Crystal & Case & Functional & Remark & Solution energy (taking up monoclinic HfO2 and NH3 and giving off hexagonal La2O3 and H2O) [eV per Hf] & Vacuum-level step change abs(ΔE$_{vac}$(doped) − ΔE$_{vac}$(undoped)) [eV] \\
\hline
free-standing (0001) La$_2$O$_3$ slab (hexagonal, P-3m1) comprising 6 cation layers & indexed on a 3.9 × 3.9 × 6.1 Å cell, 2×2 cell, bare, doped with 1 Hf for La and 1 N for O per 53 Å² cell, dopants in the middle layers & LDA on r²SCAN+rVV10 geometries & not checked against measurements & 3.777 & 0.31 \\